First-principles data

F-43m ZnS(110) on Pnma SrCO3(001), fit 2 by r²SCAN+rVV10 with HSE06 band edges -> band offset VBM(ZnS) − VBM(SrCO3) 1.50 eV, band offset CBM(ZnS) − CBM(SrCO3) -1.50 eV
hexagonal CdSe(11-20)/monoclinic LuTaO4(010) junction by r²SCAN+rVV10 with HSE06 band edges -> band offset VBM(CdSe) − VBM(LuTaO4) 2.69 eV, band offset CBM(CdSe) − CBM(LuTaO4) -1.56 eV
orthorhombic Ca2Si(100)/rhombohedral YOF(0001) junction by r²SCAN+rVV10 with HSE06 band edges -> band offset VBM(Ca2Si) − VBM(YOF) 5.78 eV, band offset CBM(Ca2Si) − CBM(YOF) -0.205 eV
rhombohedral CaSnO3(0001)/hexagonal MoSe2(0001) junction by r²SCAN+rVV10 with HSE06 band edges -> band offset VBM(CaSnO3) − VBM(MoSe2) -1.44 eV, band offset CBM(CaSnO3) − CBM(MoSe2) 1.96 eV
cubic SrS(100)/tetragonal Si3Ge(210) [diamond structure (310)] junction by r²SCAN+rVV10 with HSE06 band edges -> band offset VBM(SrS) − VBM(Si3Ge) -1.70 eV, band offset CBM(SrS) − CBM(Si3Ge) 0.896 eV
trigonal Rb2PtC2(10-10)/trigonal La2O3(01-11) junction by r²SCAN+rVV10 with HSE06 band edges -> band offset VBM(Rb2PtC2) − VBM(La2O3) 3.29 eV, band offset CBM(Rb2PtC2) − CBM(La2O3) -0.498 eV
cubic Li2S(111)/tetragonal GdVO4(110) junction by r²SCAN+rVV10 with HSE06 band edges (remark: 4f levels left out) -> band offset VBM(Li2S) − VBM(GdVO4) 2.96 eV, band offset CBM(Li2S) − CBM(GdVO4) 2.83 eV
tetragonal PbTiO3(210)/cubic BaSnO3(110) junction, coincidence cell 2 by r²SCAN+rVV10 with HSE06 band edges -> band offset VBM(PbTiO3) − VBM(BaSnO3) 1.35 eV, band offset CBM(PbTiO3) − CBM(BaSnO3) 1.62 eV